Calculated properties

r²SCAN+rVV10 with HSE06 band edges predicts that a Vac_{In} center in InGa2Te3 (C2/m) (defect formation energy minimized over growth conditions) (remark: further charges may be stable) has an energy of defect formation with the Fermi level at the gap centre of 1.04 eV.